Calculations on one Ar atom in amorphous Al3O3N (at one cell's lowest site, centred 2.48 Å from the nearest atom of the undisturbed glass, closest contact Ar to O 2.71 Å, at rest) with r²SCAN+rVV10 (remark: a learned potential made the glass) yield a QTAIM charge of Ar of -0.04 e, a displacement of the most displaced atom of the amorphous host of 0.26 Å and a strain energy E$_{strain}$ of the host glass of 0.26 eV.
Calculations on a vacancy of O next to a vacancy of O in HfO2 (Pca21) (charge +1, spin 1/2, on the O site with 3 Hf at a mean 2.10 Å and the O site with 4 Hf at a mean 2.18 Å, about C1 symmetry, nucleus: Hf with 6 O at 2.10 to 2.21 Å, with the most spin) with PBEsol on HSE06 geometries (remark: hardly checked against measurements for such a metal; the electron may be partly the host's own; the orbital term is left out, and may be large; the isotropic part lacks core polarization) yield an isotropic hyperfine coupling constant of ¹⁷⁷Hf of 156 MHz and a ¹⁷⁷Hf anisotropic hyperfine parameter b (A∥ = a + 2b) of 11.0 MHz.
Calculations on polar orthorhombic (Pca21) Hf0.5Zr0.5O2 with Ge on 6.25% of the cation sites ((111) film at -1% biaxial strain, one quasi-random Hf15Zr15Ge2O64 cell, single domain, axis 1 the long one and 3 along the polarization as counted from fluorite) with DFT-LDA (remark: not checked against measurements) yield an elastic tensor component C$_{44}$ of 86 GPa, an elastic tensor component C$_{55}$ of 86 GPa and an elastic tensor component C$_{66}$ of 126 GPa.
Calculations on wurtzite AlN with Gd on 8.33% of the cation sites ((0001) film at -1% biaxial strain, one quasi-random Al44Gd4N48 cell, lowest unconstrained path found for polarization reversal in 48 formula units) with r2SCAN meta-GGA (remark: not checked against measurements) yield an energy barrier to polarisation reversal, ΔE$_{b}$ of 67.5 meV per formula unit.